Compound; System; Functional; Remark; Thermodynamically stable charge state with the Fermi level at the Si valence band maximum [e]; Thermodynamically stable charge state for EF at the Si CBM [e]
Si dangling bond (backed by two O and one Si) with added O near the interface of SiO2 on Si(001) (model 2); 0.9 Å into the a-SiO2 from interface 1; TASK; "one site in one model; shallow levels aren't counted; a lower structure may be missing; the passivant also bonds to other atoms"; 1; -1